Calculated properties

Mo [Im-3m, No. 229], cleavage along a (100) plane decorated with H interstitials, 5.03 H per nm² or 1 per 2 primitive cells of the plane, neutral cell, cut between atomic planes 1.58 Å apart by r2SCAN+rVV10 on r2SCAN geometries (remark: r2SCAN probably overstates the clean faces' magnetism) -> relaxed ΔW_sep per H atom (bulk-to-surface E_seg, negative if embrittling) -1.42 eV, relative change in relaxed W_sep vs. the pure crystal -15.3 %
SiO2 on (11-20) 4H-SiC, Si atom (bonded to 3 C at 1.84 to 1.87 Å and 1 O at 1.84 Å; 1.9 Å from the defect's centre; 2.3 Å into the 4H-SiC from the interface) at a C vacancy (charge +2; 2.2 Å into the 4H-SiC from the interface) in a stack by r2SCAN ΔSCF on HSE06 geometries (remark: atoms' shifts narrowly missed their lab check; one small model of the interface; atoms move off their sites; the frozen core made Si's shifts 12% too large in test molecules) -> Si 2p XPS chemical shift from the mean binding energy in the defect-free 4H-SiC interior 1.81 eV
wurtzite AlN [P6_3mc, No. 186], aluminum vacancy next to a germanium-for-aluminum substitution, charge +1, spin 3/2, about Cs symmetry, nucleus: Al with 4 N at 1.87 to 1.90 Å, 4.61 Å from the atom with the most spin by DD-PBE0 on HSE06 geometries (remark: the isotropic part lacks core polarization) -> a_iso(²⁷Al) -9.34 MHz, b(²⁷Al) = (A∥ − A_iso)/2 0.32 MHz
amorphous multicomponent oxide with In, Ga and Zn cations in a mole ratio of 2:1:2, O atom (bonded to 1 In, 1 Ga and 1 Zn at 1.86 to 2.14 Å), defect-free, quenched sample 5 by LAK on r2SCAN geometries (remark: such values missed their lab check; a learned potential made the glass) -> ¹⁷O quadrupolar coupling constant C_Q 4.91 MHz